Calculated properties

According to RPBE on r2SCAN geometries, one impact of a neutral 25 eV Kr atom on H-terminated Si(100)-(2×1) (one H per dimer atom) (θ = 0°, impact point 0.1 Å from the uppermost Si atom, impact parameter 0.58 Å to an H at +1.4 Å and 0.10 Å to an Si at 0 Å relative to the top, Ts = 0 K) (remark: not checked against measurements; not converged with the k-mesh; one trajectory, not a mean) has a residual energy change ΔE (relaxed slab and departed species at rest minus unperturbed slab and free projectile) of 7.54 eV.

At the r2SCAN on HSE06 geometries level, substitutional Hg in cubic diamond (carbon) (charge +1, spin 3/2, about Td symmetry, nucleus: C with 4 C at 1.54 to 1.56 Å, 2.56 Å from the atom with the most spin, mean of 12 alike) (remark: in a test radical the isotropic part was over 25% off the all-electron value) shows an A_iso(¹³C) of 3.86 MHz and a b(¹³C) (where A∥ = a + 2b) of -0.38 MHz.

According to r2SCAN+rVV10, the reaction O-H* + InMe2(dmp) → O-InMe(dmp)* + CH4 (first ligand exchange; dmp = 3-dimethylaminopropyl) on hydroxylated rutile SnO2(110), with 4.7 terminal OH and 4.7 bridging OH per nm² (1.29 nm² cell) (remark: other bonds change too; sensitive to the slab's thickness) has a transition-state interatomic distance of the H–C bond made in the reaction of 1.45 Å, a transition-state interatomic distance of the In–O bond made in the reaction of 2.19 Å, a TS bond length of the O–H bond that is cleaved of 1.19 Å, a TS bond length of the In–C bond that is cleaved of 2.36 Å and a lower bound on ν_imag at the transition state of 929 cm⁻¹.

At the PBEsol ΔSCF on r2SCAN+rVV10 geometries level, a C atom (in C4H13N2Si; bonded to 3 H and N; C-N 1.50 Å; one of 2 alike) of the adsorbed product of the step O-H* + SiH(NMe2)3 → O-SiH(NMe2)2* + HNMe2 on chlorinated α-Al2O3(0001), with 5.1 terminal Cl and 5.1 bridging OH per nm² (coverage 0.73 per nm²) (remark: not checked against measurements; the product may have lower forms) shows a C 1s binding energy shift with respect to C bound to 3 H and one N in gaseous tris(dimethylamino)silane of 1.21 eV.

At the r2SCAN+rVV10 level, Sb substituting for Se in freestanding pentagonal-structured monolayer PdSe2 (remark: such values missed their lab check) shows an ε(1+/0) − Ev of -0.25 eV, an Ec − ε(1+/0) of 1.86 eV, a (+1/0) charge transition level relative to the vacuum level of -5.86 eV, an ε(0/1-) − Ev of 0.90 eV, an Ec − ε(0/1-) of 0.71 eV and a (0/-1) charge transition level relative to the vacuum level of -4.71 eV.

According to r2SCAN+rVV10, a metal-ferroelectric-metal stack of (001)-oriented P4mm PbZr0.5Ti0.5O3 and Cu(001) electrodes at zero bias (16 cation planes thick, ending in (Zr,Ti)O2 below and PbO above, ordered alloy, fcc Cu strained to fit the film, single domain, polarized away from the top interface, planes counted from the interface that the polarization points away from) (remark: not checked against measurements; an interface reacted) has a cation–anion polar displacement along the film normal in cation plane 1 of 0.88 Å, a cation–anion polar displacement along the film normal in cation plane 2 of 0.36 Å, a cation–anion polar displacement along the film normal in cation plane 3 of 0.44 Å, a cation–anion polar displacement along the film normal in cation plane 4 of 0.33 Å, a cation–anion polar displacement along the film normal in cation plane 5 of 0.46 Å and a cation–anion polar displacement along the film normal in cation plane 6 of 0.34 Å.

At the HISS level, an interstitially incorporated N2 molecule in amorphous indium-gallium oxide (In:Ga molar ratio of 1:5) (averaged over sites bordering voids) (remark: a learned potential made the glass; not checked against measurements; a lower hop is often missed; one hop doesn't show how mobile it is) shows an E_mig of the lowest-barrier single jump of N2 at q = 0 of 2.07 eV.

At the r²SCAN level, W_Hf at the (111) CTB with a cation twin plane in hafnium nitride (Fm-3m) shows a net atomic charge of W from Bader analysis, site nearest the fault plane of 1.13 e, a nearest-neighbour distance of W at the site closest to the fault plane of 2.273 Å, a Bader charge of W far from the fault of 1.19 e, a W nearest-neighbour distance far from the fault plane of 2.283 Å and a relaxation volume at a bulk-like site far from the fault plane of -2.8 Å3.

At the r2SCAN ΔSCF on r2SCAN+rVV10 geometries level, an O atom (in C5O5W; bonded to C, and to Ru of the surface; one of 2 alike) of the adsorbed product of the step W(CO)6 → W(CO)5* + CO* on bare Ru(0001) slab (surface coverage 0.99 nm⁻²) (remark: its lab check passed, but had no case like this; the product may have lower forms) shows an EB(O 1s) (EF = 0, calibrated to one experimental line) of 531.09 eV.

According to BEEF-vdW on rev-vdW-DF2 geometries, an ordered monolayer of the thiol C12H26S (R-SH → RS* + ½ H2, R = dodecyl) on bare NiAl(110) (4.33 molecules per nm², 1 per cell) (remark: not checked against measurements) has an average reaction energy per adsorbate (uncoated surface and gas as reference, negative = favourable) of -1.43 eV and a φ (uncoated substrate) of 4.93 eV.

At the LAK ΔSCF on r2SCAN geometries level, an N atom (bonded to 1 Si at 1.86 Å and 5 Ti at 2.10 to 2.45 Å; bonded to the added Si; 0.9 Å into the electrode from the electrode's outer plane that the polarization points towards) at Si on Ti's site (in the electrode's outer plane that the polarization points towards) in a stack of orthorhombic Hf0.5Zr0.5O2 thin film between (111)-oriented TiN electrodes, with 5.6 additional oxygen atoms per square nanometer (remark: atoms' shifts narrowly missed their lab check; one small model of the interface; the oxide has a head-to-head domain wall) shows a N 1s core-level shift relative to the same atom in the defect-free structure of -0.10 eV.

According to r²SCAN, an O atom (bonded to 3 Zn; to 4 Zn without the defect; 2.31 Å from the defect) at an O vacancy holding one H (charge +1; as H on metal; the missing O was bonded to 4 Zn; nearest metals Zn at 1.9 Å, Zn at 2.0 Å, Zn at 2.2 Å, Zn at 2.3 Å and Zn at 2.7 Å) in amorphous In-Zn-O with In:Zn = 1:5 (remark: not checked against measurements; a learned potential made the glass; without the cell's charged background, about 0.2 eV higher per unit of positive charge; with the core hole its sign may differ) has an initial-state O 1s binding energy relative to the average for oxygen in the defect-free film of -0.17 eV and a ΔEB(O 1s, initial state) with respect to the same site in the defect-free cell of -0.16 eV.

According to HSE06 ΔSCF on r2SCAN geometries, a Ga atom (neighbours O at 1.80, 1.80, 1.87 and 1.88 Å; nearest metal Zn at 2.73 Å; 3.31 Å from the defect) at interstitial H (charge +1; as a hydroxyl; nearest metals Zn at 2.4 Å, Zn at 2.4 Å, Zn at 2.6 Å, Ga at 2.7 Å and Zn at 2.7 Å) in amorphous Ga-Zn-O with Ga:Zn = 1:1 (remark: not checked against measurements; a learned potential made the glass; includes a lasting rearrangement of the glass; without the cell's charged background, about 0.2 eV higher per unit of positive charge) has a XPS chemical shift ΔEb of the Ga 2p level relative to its mean in the defect-free film of -0.42 eV.

At the r²SCAN level, an In atom (bonded to 6 O; 2.87 Å from the defect) at interstitial H (charge -1; as a hydroxyl; nearest metals Ga at 2.3 Å, Ga at 2.6 Å, Zn at 2.6 Å, Ga at 2.7 Å and In at 2.9 Å) in amorphous In-Ga-Zn oxide (In:Ga:Zn = 3:2:1) (remark: not checked against measurements; a learned potential made the glass; it may ionize in a larger cell; metals trap two of the electrons, and in HSE06 such forms are almost never as stable as charge +1; without the cell's charged background, about 0.2 eV higher per unit of positive charge; with the core hole its sign may differ) shows an initial-state In 1s binding energy relative to the average for indium in the defect-free film of -0.30 eV and a ΔEB(In 1s, initial state) with respect to the same site in the defect-free cell of 0.07 eV.

According to harmonic transition-state theory on r2SCAN+rVV10//rev-vdW-DF2, the reaction SiH3CH3* → CH3* + SiH3* on Si-terminated tetragonal MoSi2(112) precovered with 9.7 CO per nm² (1.24 nm² cell) (remark: the same calculation in rev-vdW-DF2 missed its lab check on clean surfaces' barriers; the surface itself rearranges; the layer rearranges into a lower form than its reference; an adsorbed state may be short-lived; the layer has a lower arrangement that the search missed; the barrier may be too high, as the path starts above the reactants' lowest state; counts from the reactant's rearranged layer; the top may be too high, as its layer is in a higher form than the reactant's; may include a further rebuilding of the surface; only an estimate, as no saddle converged) has a log₁₀ of the forward rate constant kf (s⁻¹) at 200 °C of -20.3, a log₁₀ of the forward rate constant kf (s⁻¹) at 300 °C of -14.7 and a log₁₀ of the forward rate constant kf (s⁻¹) at 400 °C of -10.8.

At the LAK on r2SCAN geometries level, an O atom (bonded to 2 In and 2 Zn at 2.02 to 2.31 Å) in amorphous In-Zn-O with In:Zn = 1:3 (defect-free quenched configuration #6) (remark: such values missed their lab check; a learned potential made the glass) shows a C_Q(¹⁷O) of 3.55 MHz.

At the ωB97M-V//ωB97X-D3(BJ) level, the gas-phase dissociation Hf(vinyl)(NMe2)3⁺ → Hf(NMe2)3 + C2H3⁺ (remark: not checked against measurements) shows a ΔE_diss(0 K) of 5.26 eV.

At the r2SCAN molecular dynamics level, the recoil ejection of MoS from the surface of clean Mo(110) surface after addition of 1.2 S/nm² (MoS with its shared ligands kicked outward normal to the surface, its Mo bonded to 10 surface Mo atoms and its S atoms making 3 bonds to surface Mo, Mo 1.66 Å under the uppermost atom, 0.84 nm², 0 K, one run at 10.77 eV recoil, fragment being the kicked atoms carrying any ligands that held on, minus any that split away) shows a force pulling the departing fragment back at t = 173.78 fs of 0.57 eV/Å, a force pulling the departing fragment back at t = 178.03 fs of 0.53 eV/Å and a force pulling the departing fragment back at t = 233.24 fs of 0.25 eV/Å.

According to PBEsol, a 2-atom Mn cluster on α-cristobalite SiO2(101) with 4.9 F per nm² (lowest form found, unreacted with the surface) (remark: the same calculation in r2SCAN+rVV10 missed its lab check; rests on an intact structure that is metastable against reacting with the surface) has an energy released per atom when isolated adatoms aggregate into the cluster (positive if exothermic) of 0.86 eV, an E_detach (one atom to an isolated adatom) of 1.72 eV and a binding energy per atom relative to free atoms (positive = bound) of 0.92 eV.

According to r2SCAN+rVV10, the etch step H(g) → H (on the site's neighbour Ge), with the surface's Ge-Ge parted (the first reaction of H• near the Si-Ge back bond of (*Ge)(*GeF)(*Si)SiF) on Si0.5Ge0.5(100)-(2×1), with one F on each dimer atom (near the site: one Ge that starts bonded to Si at 2.39, Ge at 2.44, Ge at 2.44 and Ge at 2.45 Å, 1.22 nm² cell) (remark: this method missed its lab check on barriers; another bond may react more easily; no saddle was found; one random arrangement of the alloy; semilocal DFT tends to lower or remove radicals' barriers) has an energy barrier measured from the path's initial state of 0.00 eV.

At the r2SCAN on HSE06 geometries level, Sr on Hf's site in HfZrO4 (Pc) (polar orthorhombic phase, Hf and Zr in alternate (001) planes, charge -1, spin 1/2, about C1 symmetry, nucleus: Hf with 7 O at 2.03 to 2.26 Å, 2.08 Å from the atom with the most spin) (remark: this charge is never the stable one; the isotropic part lacks core polarization) shows an isotropic hyperfine coupling constant of ¹⁷⁷Hf of -22.8 MHz and a dipolar ¹⁷⁷Hf hyperfine coupling constant T (A∥ = a_iso + 2T) of -0.79 MHz.

At the r2SCAN on r2SCAN+rVV10 geometries level, Mn in place of Zn at the 180° domain wall on (21-30) in wurtzite ZnO (an IDB* with a kink every 2½ cells, whose step moves those kinks, charge 0, one defect per 89 Å² of wall) (remark: not checked against measurements) shows an activation energy for the domain wall to step through the defect (easier direction) of 0.460 eV, a ΔE‡ of the domain-wall step through the defect, harder direction of 0.461 eV, an overall activation energy for the domain wall to cross the defect, easier direction of 0.510 eV, an overall energy barrier for the domain wall to pass the defect, harder direction of 0.523 eV and an activation energy for motion of an equal area of pristine domain wall of 0.486 eV.

According to PBEsol on rescaled r2SCAN geometries, Br at an interstitial site in palladium (Fm-3m) (HBr/H2 atmosphere at 1 bar per gas, in the absence of compound formation) (remark: not checked against measurements; run without spin, though r2SCAN would give the crystal moments; the small cell strains the interstitial, raising its energy) has a log10 of the bromine solubility (atoms per host atom) at 100 °C of -69.7, a log10 of the bromine solubility (atoms per host atom) at 400 °C of -41.1 and a log10 of the bromine solubility (atoms per host atom) at 800 °C of -27.8.

According to r2SCAN with semicore states, an O atom (bonded to 4 In at 2.15 to 2.27 Å) in amorphous multicomponent oxide with In, Ga and Zn cations in a mole ratio of 3:1:1 (defect-free quenched configuration #6) (remark: such values missed their lab check; a learned potential made the glass) has a C_Q(¹⁷O) of -1.24 MHz.

At the HSE06 level, interstitial H near the interface of amorphous Y2O3 on amorphous SiO2 (3.9 Å into the amorphous SiO2 from interface 1, bonded to 1 O at charge +1, bonded to 1 Si at charge -1) (remark: one site in one model; shallow levels aren't counted; its depth differs with its charge) shows a thermodynamically stable charge state with EF at the valence band maximum of amorphous Y2O3 of 1 e and a stable charge state at the CBM of amorphous Y2O3 of -1 e.

According to RPBE//rev-vdW-DF2, SiH2Cl adsorbed on Si-terminated IrSi(011) (axes b < a < c) precovered with 5.1 F per nm² (1.57 nm² cell) (remark: the same calculation in rev-vdW-DF2 missed its lab check on clean surfaces) has a formation energy E_f with respect to gaseous SiH4, HCl and H2 of -0.96 eV and a change in adsorbate binding energy from the clean surface (positive = weakened, negative = strengthened) of 0.69 eV.

At the rev-vdW-DF2 level, H2 adsorbed on Ir(211) precovered with 9.1 O per nm² (1.09 nm² cell) (remark: a pose with a barely broken bond is lower; an adsorbed state may be short-lived; the layer has a lower arrangement that the search missed; the search may have missed a lower arrangement of the layer) shows a net atoms-in-molecules (AIM) charge of the adsorbate of 0.00 e, a work function change upon adsorption, ΔΦ of -0.02 eV and a harmonic ν_max of the adsorbate of 4268 cm⁻¹.

According to r²SCAN, (Be, Hf) co-doped layered hexagonal AlN with 25% Be and 25% Hf on the cation sites, layers held flat (fully relaxed, single Al24Be12Hf12N48 SQS) (remark: not checked against measurements) has an energy relative to the wurtzite-type (B4) structure of 153.5 meV per formula unit.

At the r2SCAN ΔSCF on r2SCAN+rVV10 geometries level, a Mo atom (bonded to 2 O and 2 Cl, and to O of the surface) of intact adsorbed MoO2Cl2 on aminated m-HfO2(001) surface with bridging NH2 and bridging OH coverages of 3.8 and 3.8 nm⁻², respectively (surface coverage 0.95 nm⁻²) (remark: not checked against measurements; the surface is metastable, as it has a lower form; less sure for a transition metal in a compound) shows an initial-state contribution to the Mo 3d5/2 core-level shift relative to Mo bonded to 2 O and 2 Cl in gas-phase MoO2Cl2 of -1.10 eV.

At the HSE06 level, Si on B's site next to a vacancy of B in BN (F-43m) (charge +1, spin 3/2, about Cs symmetry, nucleus: N with 2 B at 1.52 Å and 1 Si at 1.65 Å, 2.6 Å from the atom with the most spin) shows an isotropic ¹⁴N hfcc of 19.1 MHz, a ¹⁴N anisotropic hyperfine constant b (A∥ = a + 2b) of 5.32 MHz, a quadrupolar coupling constant CQ for nitrogen-14 of -0.70 MHz, an electric field gradient asymmetry parameter of 0.06, a site spin magnetisation (Voronoi-cell integration) of 0.307 electrons and a s contribution to the site's PAW-sphere spin magnetisation of 0.023 electrons.

At the DD-r2SCAN level, a substitutional B impurity at the Si site next to the C self-interstitial in 4H-silicon carbide (P6_3mc) (most stable geometry for each charge state) (remark: not checked against measurements) shows a lowest of the three principal elastic dipole components, charge -1, Fermi level pinned to the VBM (positive = lattice dilation) of -11.3 eV, a P2 (principal elastic dipole components ordered P1 ≤ P2 ≤ P3, positive = expansive), q = -1, EF = E_VBM of -1.2 eV and a P_max(q = -1, EF = E_VBM), largest eigenvalue of the elastic dipole tensor (positive = expansion) of 21.7 eV.

According to TASK on r2SCAN+rVV10 geometries, 2H-MoTe2 (P63/mmc) with Ta on 4.17% of the Mo sites (5.4×10²⁰ cm⁻³) (bulk layered crystal, periodic array of neutral dopants, at the undoped r2SCAN+rVV10 lattice, no spin-orbit coupling) (remark: not checked against measurements; the sampled k-points may miss some valleys) has an E_VBM − EF of 0.103 eV and an εc − εF of 1.164 eV.